layered hexagonal (held flat) ZnO with Ti on 4.17% of the cation sites and compensating vacancies on 4.17% of the cation sites, stress-free, one quasi-random Zn44Ti2O48 cell by r²SCAN+rVV10 → Bader charge of Zn (average) 1.31 e, Bader charge of Ti (average) 2.26 e, Bader charge of O (average) -1.30 e